Computed values

r2SCAN+rVV10 gives the band of the bend of OH bonded to Si (the higher in wavenumber of 2 such; one mode per cell) at the reacting site before the step O-H* + SiMe3Cl → O-SiMe3* + HCl on amorphous SiO2 with 4.1 OH per nm² (1.5 nm² cell) (remark: such values missed their lab check in r2SCAN+rVV10; one small patch, and a learned potential made the glass) a harmonic vibrational frequency of 1084 1/cm.